Relaxed structures from a DFT study of Se on Si's site at the 90° Shockley partial in Si (Fd-3m)

They can include metastable forms and reference structures, such as a clean host or a free molecule. Learned potentials proposed many of the starting structures, and made any amorphous part.

The defect in the dipole's cell (SeSi575, charge +2), relaxed in r2SCAN:
576
Lattice="18.8602 -18.9094 0.0129 21.0645 18.9094 -0.0214 0 0 15.3992" pbc="T T T"
Si 19.646 -16.148 0.021
Si 21.834 -15.348 0.022
Si 15.07 -12.99 0.017
Si 21.738 -12.992 0.015
Si 17.294 -12.201 0.019
Si 23.923 -12.165 0.012
Si 10.55 -9.864 0.02
Si 17.26 -9.836 0.014
Si 23.892 -9.825 0.007
Si 19.486 -9.053 0.011
Si 19.515 -6.692 0.01
Si 28.324 -5.961 0.014
Si 8.26 -5.885 0.012
Si 15.069 -5.895 0.006
Si 21.743 -5.903 0.005
Si 28.333 -3.623 0.021
Si 8.186 -3.512 0
Si 15.166 -3.529 0.004
Si 21.846 -3.543 0.005
Si 3.685 -2.759 0.022
Si 17.439 -2.755 0.003
Si 17.736 -0.406 0.011
Si 36.73 -0.432 0.003
Si 1.093 0.4 0.032
Si 20.256 2.749 0.004
Si 34.012 2.728 0.025
Si 7.341 2.789 0.003
Si 13.743 2.894 0.015
Si 29.324 3.437 0.042
Si 22.506 3.544 0.003
Si 15.952 3.606 0.005
Si 36.235 3.554 0.008
Si 29.36 5.834 0.022
Si 16.014 5.941 0.008
Si 22.615 5.902 0.003
Si 31.608 6.642 0.003
Si 18.223 6.712 0.002
Si 24.859 6.678 0.006
Si 24.892 9.044 0.004
Si 18.246 9.059 0.005
Si 13.846 9.821 0.022
Si 20.456 9.845 -0.001
Si 27.127 9.827 0.015
Si 13.821 12.156 0.049
Si 20.427 12.2 -0.004
Si 27.104 12.203 0.003
Si 16.013 12.941 -0.002
Si 22.635 12.991 -0.003
Si 22.543 15.349 -0.005
Si 18.12 16.12 -0.004
Si 30.562 -2.918 0.116
Si 3.356 -0.4 0.083
Si 7.631 0.427 0.073
Si 13.348 0.612 0.262
Si 30.864 -0.648 0.508
Si 11.135 0.616 1.255
Se 33.293 -0.57 1.709
Si 11.719 -3.424 1.807
Si 10.578 2.867 1.76
Si 16.336 -16.133 1.946
Si 18.538 -15.337 1.948
Si 18.427 -12.983 1.941
Si 25.025 -12.959 1.923
Si 13.901 -12.25 1.942
Si 20.635 -12.195 1.938
Si 13.893 -9.857 1.932
Si 20.596 -9.84 1.933
Si 27.185 -9.819 1.905
Si 16.133 -9.061 1.941
Si 29.406 -9.098 1.924
Si 9.43 -9.041 1.945
Si 22.804 -9.043 1.934
Si 29.394 -6.777 1.93
Si 16.165 -6.684 1.941
Si 22.828 -6.693 1.93
Si 9.436 -6.636 1.932
Si 18.412 -5.907 1.936
Si 25.044 -5.913 1.923
Si 11.687 -5.823 1.871
Si 25.128 -3.561 1.923
Si 18.515 -3.543 1.938
Si 33.731 -2.967 1.924
Si 20.766 -2.751 1.927
Si 14.056 -2.701 1.908
Si 21.043 -0.4 1.909
Si 27.606 -0.438 1.871
Si 23.316 0.391 1.857
Si 37.742 0.421 1.921
Si 23.616 2.74 1.915
Si 4.079 2.76 1.937
Si 16.965 2.757 1.935
Si 32.73 3.386 1.94
Si 19.19 3.548 1.931
Si 25.91 3.491 1.912
Si 6.23 3.608 1.906
Si 12.712 3.729 1.92
Si 32.725 5.808 1.927
Si 19.295 5.904 1.928
Si 25.985 5.868 1.919
Si 12.734 6.036 1.929
Si 14.948 6.738 1.933
Si 21.519 6.697 1.927
Si 8.344 6.767 1.861
Si 28.266 9.03 1.938
Si 14.952 9.066 1.943
Si 21.556 9.056 1.927
Si 17.15 9.847 1.929
Si 23.78 9.844 1.926
Si 17.121 12.192 1.929
Si 23.759 12.208 1.925
Si 19.316 12.977 1.924
Si 25.981 13.006 1.928
Si 19.228 15.325 1.918
Si 21.409 16.14 1.918
Si 21.105 18.499 1.929
Si 31.591 -6.01 2.01
Si 4.837 -3.537 1.951
Si 27.349 -2.793 1.956
Si 7.06 -2.707 1.958
Si 14.528 -0.373 2.009
Si 4.483 0.414 2.005
Si 16.745 0.402 1.959
Si 30.383 2.65 2.026
Si 28.246 6.63 1.959
Si 31.531 -3.673 2.09
Si 6.795 -0.341 2.11
Si 29.811 0.349 2.33
Si 11.233 -0.342 3.463
Si 9.469 3.682 3.695
Si 26.087 -9.074 3.837
Si 12.776 -9.03 3.849
Si 26.085 -6.747 3.848
Si 12.792 -6.63 3.826
Si 21.842 -3.55 3.848
Si 24.069 -2.759 3.844
Si 10.659 -2.649 3.755
Si 24.292 -0.406 3.816
Si 36.674 -0.434 3.807
Si 26.512 0.372 3.769
Si 34.003 2.733 3.842
Si 13.684 2.782 3.826
Si 22.52 3.541 3.841
Si 36.237 3.544 3.845
Si 22.626 5.904 3.846
Si 9.45 6.007 3.764
Si 24.873 6.682 3.842
Si 18.236 9.041 3.85
Si 24.91 9.059 3.846
Si 27.148 12.251 3.849
Si 22.625 12.981 3.848
Si 22.526 15.337 3.845
Si 18.138 16.129 3.846
Si 19.653 -16.143 3.875
Si 21.839 -15.34 3.873
Si 15.069 -12.999 3.864
Si 21.736 -12.991 3.864
Si 17.295 -12.21 3.865
Si 23.928 -12.195 3.858
Si 10.547 -9.868 3.865
Si 23.887 -9.853 3.855
Si 17.262 -9.845 3.861
Si 19.488 -9.059 3.859
Si 19.517 -6.699 3.856
Si 28.301 -6.048 3.852
Si 15.053 -5.869 3.864
Si 21.742 -5.905 3.854
Si 8.323 -5.804 3.866
Si 28.315 -3.742 3.862
Si 34.828 -3.582 3.903
Si 15.125 -3.492 3.869
Si 8.312 -3.389 3.856
Si 3.66 -2.768 3.867
Si 17.419 -2.742 3.864
Si 3.342 -0.407 3.876
Si 17.721 -0.393 3.919
Si 1.112 0.409 3.854
Si 13.43 0.425 3.901
Si 19.993 0.398 3.868
Si 34.437 0.397 3.868
Si 20.269 2.75 3.852
Si 26.98 2.699 3.873
Si 7.296 2.892 3.858
Si 15.9 3.554 3.855
Si 29.354 5.823 3.913
Si 15.991 5.906 3.857
Si 31.605 6.636 3.858
Si 18.205 6.69 3.851
Si 11.642 6.772 3.85
Si 11.637 9.092 3.857
Si 13.854 9.82 3.872
Si 20.446 9.834 3.852
Si 27.149 9.859 3.855
Si 13.836 12.147 3.906
Si 20.419 12.189 3.852
Si 16.013 12.968 3.852
Si 30.445 -2.872 4.035
Si 29.318 3.423 3.977
Si 7.703 0.602 4.126
Si 29.901 -0.625 4.532
Si 9.907 0.606 5.126
Si 27.685 -0.617 5.518
Si 10.445 2.85 5.628
Si 11.709 -3.434 5.74
Si 8.356 6.745 5.713
Si 16.315 -16.142 5.801
Si 18.522 -15.349 5.8
Si 18.418 -12.991 5.795
Si 25.022 -12.946 5.797
Si 13.942 -12.203 5.789
Si 20.627 -12.205 5.791
Si 20.586 -9.85 5.787
Si 13.915 -9.826 5.773
Si 27.191 -9.831 5.758
Si 22.794 -9.06 5.779
Si 29.397 -9.07 5.792
Si 9.428 -9.048 5.791
Si 16.15 -9.046 5.783
Si 16.179 -6.679 5.778
Si 22.812 -6.714 5.78
Si 29.391 -6.748 5.8
Si 9.434 -6.646 5.787
Si 31.596 -6.008 5.842
Si 18.423 -5.905 5.78
Si 25.022 -5.945 5.772
Si 11.68 -5.831 5.765
Si 4.821 -3.554 5.784
Si 25.08 -3.61 5.774
Si 18.528 -3.546 5.777
Si 27.289 -2.899 5.766
Si 33.696 -2.802 5.803
Si 7.029 -2.71 5.773
Si 14.017 -2.695 5.818
Si 20.778 -2.75 5.776
Si 21.061 -0.4 5.785
Si 33.402 -0.447 5.751
Si 4.319 0.408 5.829
Si 16.587 0.408 5.843
Si 23.3 0.405 5.765
Si 37.732 0.413 5.751
Si 4.081 2.772 5.787
Si 16.953 2.75 5.782
Si 23.596 2.753 5.777
Si 19.187 3.541 5.774
Si 25.869 3.528 5.778
Si 32.853 3.512 5.801
Si 6.238 3.629 5.802
Si 12.658 3.583 5.753
Si 12.702 5.928 5.76
Si 19.293 5.9 5.775
Si 25.97 5.894 5.777
Si 32.785 5.888 5.777
Si 14.913 6.697 5.78
Si 21.521 6.687 5.772
Si 28.225 6.664 5.808
Si 14.934 9.038 5.794
Si 21.555 9.047 5.774
Si 28.257 9.05 5.787
Si 17.139 9.824 5.771
Si 23.78 9.832 5.773
Si 17.119 12.17 5.771
Si 23.753 12.196 5.771
Si 19.31 12.98 5.775
Si 25.973 12.991 5.772
Si 19.229 15.334 5.783
Si 21.415 16.143 5.772
Si 21.128 18.506 5.756
Si 31.57 -3.687 5.897
Si 6.528 -0.376 5.887
Si 14.265 -0.334 5.946
Si 30.628 2.688 5.888
Si 31.222 0.383 6.169
Si 9.812 -0.375 7.312
Si 26.764 0.335 7.531
Si 10.408 -2.682 7.598
Si 24.444 -0.412 7.634
Si 34.523 0.382 7.632
Si 9.464 3.673 7.587
Si 9.44 5.996 7.64
Si 19.647 -16.147 7.726
Si 21.835 -15.347 7.724
Si 15.073 -12.989 7.719
Si 21.739 -12.99 7.716
Si 17.295 -12.198 7.72
Si 23.924 -12.162 7.713
Si 10.549 -9.863 7.717
Si 17.261 -9.834 7.714
Si 23.896 -9.821 7.707
Si 12.784 -9.051 7.7
Si 19.487 -9.051 7.712
Si 26.103 -9.042 7.683
Si 12.814 -6.665 7.676
Si 19.515 -6.691 7.71
Si 26.12 -6.702 7.696
Si 8.259 -5.885 7.712
Si 15.069 -5.895 7.705
Si 21.743 -5.902 7.705
Si 28.333 -5.937 7.718
Si 28.374 -3.593 7.726
Si 34.812 -3.638 7.695
Si 8.185 -3.512 7.701
Si 15.166 -3.529 7.703
Si 21.845 -3.543 7.705
Si 3.684 -2.76 7.724
Si 17.44 -2.755 7.702
Si 24.08 -2.753 7.695
Si 17.737 -0.405 7.71
Si 36.726 -0.417 7.678
Si 1.089 0.4 7.747
Si 19.976 0.4 7.691
Si 27.018 2.694 7.663
Si 34.019 2.714 7.723
Si 7.339 2.788 7.703
Si 20.256 2.75 7.703
Si 13.743 2.894 7.714
Si 29.324 3.437 7.744
Si 22.506 3.545 7.702
Si 15.952 3.606 7.703
Si 36.23 3.556 7.713
Si 29.359 5.833 7.72
Si 16.014 5.942 7.705
Si 22.615 5.902 7.702
Si 31.606 6.645 7.702
Si 11.644 6.736 7.68
Si 18.222 6.714 7.699
Si 24.859 6.677 7.705
Si 24.892 9.044 7.704
Si 11.64 9.057 7.687
Si 18.245 9.062 7.701
Si 13.846 9.82 7.721
Si 20.455 9.846 7.699
Si 27.127 9.827 7.714
Si 20.425 12.2 7.701
Si 27.104 12.203 7.703
Si 16.017 12.937 7.692
Si 22.633 12.991 7.698
Si 22.541 15.349 7.7
Si 18.108 16.13 7.696
Si 3.352 -0.401 7.788
Si 7.628 0.426 7.776
Si 13.824 12.152 7.754
Si 30.586 -2.857 7.851
Si 13.348 0.612 7.961
Si 31.128 -0.614 8.35
Si 11.135 0.615 8.954
Si 33.322 -0.609 9.373
Si 11.719 -3.424 9.506
Si 10.578 2.865 9.459
Si 16.327 -16.143 9.648
Si 18.528 -15.342 9.649
Si 18.424 -12.986 9.642
Si 25.022 -12.962 9.623
Si 13.896 -12.251 9.641
Si 20.631 -12.197 9.639
Si 13.892 -9.859 9.632
Si 20.595 -9.841 9.633
Si 27.182 -9.824 9.604
Si 16.132 -9.06 9.64
Si 29.4 -9.103 9.622
Si 9.43 -9.042 9.644
Si 22.803 -9.043 9.633
Si 29.394 -6.784 9.626
Si 16.164 -6.684 9.641
Si 22.828 -6.694 9.629
Si 9.436 -6.637 9.632
Si 18.411 -5.906 9.636
Si 25.043 -5.912 9.621
Si 11.687 -5.823 9.57
Si 25.13 -3.561 9.622
Si 18.514 -3.542 9.638
Si 33.74 -2.896 9.629
Si 20.765 -2.75 9.626
Si 27.345 -2.788 9.649
Si 14.056 -2.7 9.607
Si 21.041 -0.399 9.609
Si 27.597 -0.431 9.575
Si 23.312 0.391 9.558
Si 37.705 0.406 9.631
Si 23.615 2.74 9.615
Si 4.077 2.759 9.638
Si 16.965 2.758 9.634
Si 32.727 3.391 9.634
Si 25.908 3.492 9.611
Si 6.228 3.606 9.607
Si 19.19 3.55 9.63
Si 12.712 3.728 9.62
Si 32.72 5.806 9.623
Si 19.293 5.907 9.627
Si 25.985 5.868 9.619
Si 12.734 6.035 9.628
Si 14.948 6.736 9.631
Si 21.519 6.697 9.627
Si 8.34 6.763 9.561
Si 28.266 9.031 9.638
Si 14.952 9.062 9.641
Si 21.555 9.056 9.627
Si 17.15 9.846 9.629
Si 23.779 9.844 9.627
Si 17.118 12.188 9.628
Si 23.756 12.208 9.627
Si 19.309 12.985 9.625
Si 25.979 13.006 9.629
Si 19.214 15.335 9.62
Si 21.399 16.141 9.621
Si 21.078 18.498 9.636
Si 31.585 -6.021 9.713
Si 4.835 -3.537 9.653
Si 7.059 -2.708 9.659
Si 14.529 -0.372 9.708
Si 4.475 0.412 9.711
Si 16.747 0.403 9.658
Si 30.379 2.65 9.726
Si 28.245 6.632 9.657
Si 31.572 -3.699 9.774
Si 6.79 -0.343 9.812
Si 29.792 0.348 9.993
Si 11.234 -0.343 11.162
Si 34.248 0.343 11.389
Si 9.469 3.68 11.394
Si 26.085 -9.076 11.536
Si 12.775 -9.03 11.548
Si 26.084 -6.749 11.544
Si 12.792 -6.63 11.526
Si 28.299 -6.05 11.545
Si 21.841 -3.551 11.548
Si 24.066 -2.76 11.541
Si 10.66 -2.649 11.454
Si 24.285 -0.407 11.518
Si 36.557 -0.423 11.499
Si 26.502 0.371 11.467
Si 33.985 2.709 11.53
Si 13.684 2.782 11.526
Si 22.52 3.541 11.541
Si 36.21 3.536 11.539
Si 22.626 5.904 11.546
Si 9.448 6.004 11.462
Si 24.873 6.682 11.542
Si 11.641 6.767 11.549
Si 24.91 9.058 11.546
Si 20.414 12.191 11.55
Si 27.148 12.25 11.548
Si 22.621 12.983 11.549
Si 22.521 15.339 11.544
Si 18.107 16.143 11.542
Si 19.648 -16.146 11.574
Si 21.834 -15.343 11.573
Si 15.064 -13.007 11.56
Si 21.733 -12.993 11.564
Si 17.289 -12.212 11.563
Si 23.925 -12.197 11.557
Si 10.547 -9.869 11.565
Si 23.885 -9.855 11.554
Si 17.261 -9.847 11.56
Si 19.486 -9.061 11.558
Si 19.516 -6.701 11.555
Si 15.053 -5.869 11.564
Si 21.74 -5.906 11.552
Si 8.323 -5.806 11.566
Si 28.318 -3.744 11.55
Si 34.817 -3.616 11.572
Si 15.126 -3.492 11.569
Si 8.312 -3.39 11.556
Si 3.656 -2.769 11.568
Si 17.419 -2.741 11.564
Si 3.327 -0.41 11.58
Si 17.721 -0.392 11.619
Si 1.09 0.404 11.56
Si 13.431 0.425 11.6
Si 19.992 0.399 11.568
Si 26.976 2.698 11.573
Si 20.269 2.751 11.552
Si 7.296 2.89 11.558
Si 15.9 3.554 11.555
Si 29.352 5.827 11.612
Si 15.991 5.906 11.557
Si 31.605 6.635 11.556
Si 18.205 6.691 11.552
Si 18.235 9.042 11.552
Si 11.635 9.086 11.554
Si 13.853 9.807 11.572
Si 20.444 9.836 11.552
Si 27.149 9.858 11.555
Si 13.838 12.128 11.598
Si 16.014 12.952 11.561
Si 30.452 -2.88 11.698
Si 29.309 3.43 11.666
Si 7.704 0.601 11.825
Si 29.889 -0.633 12.184
Si 9.908 0.605 12.824
Si 27.688 -0.619 13.209
Si 10.445 2.85 13.327
Si 11.71 -3.434 13.44
Si 33.385 -0.455 13.419
Si 37.672 0.399 13.423
Si 8.355 6.743 13.412
Si 16.302 -16.149 13.489
Si 18.512 -15.354 13.497
Si 18.412 -12.996 13.491
Si 25.021 -12.947 13.496
Si 13.94 -12.203 13.484
Si 20.622 -12.208 13.49
Si 20.584 -9.853 13.486
Si 13.914 -9.827 13.472
Si 27.188 -9.835 13.456
Si 22.792 -9.063 13.478
Si 29.395 -9.077 13.489
Si 9.429 -9.049 13.492
Si 16.15 -9.047 13.482
Si 29.386 -6.757 13.492
Si 16.179 -6.679 13.478
Si 22.809 -6.717 13.478
Si 9.434 -6.647 13.488
Si 31.593 -6.024 13.53
Si 18.423 -5.905 13.479
Si 25.02 -5.948 13.468
Si 11.681 -5.832 13.464
Si 4.821 -3.554 13.482
Si 25.077 -3.613 13.47
Si 18.528 -3.546 13.477
Si 27.287 -2.901 13.451
Si 20.777 -2.75 13.475
Si 33.687 -2.809 13.471
Si 7.03 -2.711 13.472
Si 14.017 -2.695 13.517
Si 21.059 -0.401 13.487
Si 4.321 0.407 13.524
Si 16.587 0.408 13.543
Si 23.298 0.404 13.466
Si 4.081 2.771 13.485
Si 16.953 2.75 13.482
Si 23.595 2.753 13.477
Si 19.187 3.541 13.474
Si 25.868 3.529 13.477
Si 32.852 3.512 13.483
Si 6.238 3.628 13.501
Si 12.658 3.582 13.453
Si 12.702 5.927 13.46
Si 19.293 5.9 13.475
Si 25.969 5.894 13.478
Si 32.784 5.887 13.478
Si 14.913 6.694 13.482
Si 21.521 6.687 13.472
Si 28.225 6.665 13.508
Si 14.934 9.034 13.496
Si 21.555 9.047 13.473
Si 28.257 9.05 13.488
Si 17.139 9.821 13.479
Si 23.78 9.831 13.472
Si 17.118 12.165 13.474
Si 23.753 12.196 13.469
Si 19.306 12.982 13.474
Si 25.973 12.991 13.472
Si 19.222 15.338 13.462
Si 21.407 16.145 13.472
Si 21.09 18.505 13.461
Si 31.565 -3.705 13.561
Si 6.529 -0.377 13.585
Si 14.265 -0.334 13.646
Si 30.621 2.703 13.577
Si 31.2 0.393 13.811
Si 9.814 -0.375 15.01
Si 26.773 0.331 15.226
Si 10.409 -2.682 15.297
Si 24.447 -0.413 15.332
Si 34.534 0.399 15.26
Si 9.465 3.674 15.287
Si 9.44 5.997 15.34
Si 12.785 -9.051 15.399
Si 26.1 -9.049 15.382
Si 12.814 -6.665 15.376
Si 26.108 -6.712 15.395
Si 34.816 -3.621 15.363
Si 24.082 -2.754 15.393
Si 19.974 0.4 15.391
Si 27.019 2.692 15.363
Si 11.645 6.737 15.38
Si 11.64 9.059 15.387
